formula	case	theory	remark	energy to release F into an interstitial site 7.3 Å into InP, Fermi level mid-gap in InP [eV]	binding energy (positive if bound) relative to interstitial F 7.3 Å into the InP, Fermi level at the CBM of InP [eV]
an In dangling bond (backed by two P and one O) with added F near the interface of HfO2 on In-terminated InP(001)	1.0 Å into the InP from interface 2, the lower cation-terminated (001) face of InP against HfO2	r2SCAN	one site in one model; the site was built around H, so may be tight; a lower structure may be missing; not checked against measurements	0.70	0.70